Computed values

tetragonal ordered AlAs$_{0.5}$Sb$_{0.5}$ (P-4m2), on the lattice of Al2PSb
functional: r2SCAN
computed smallest direct gap: 1.046 eV

hexagonal zirconium nitride (ZrN) (P6$_{3}$/mmc), -0.5% biaxial strain in the (0001) plane
functional: PBE
remark: without LO-TO splitting
highest zone-center phonon: 618 cm-1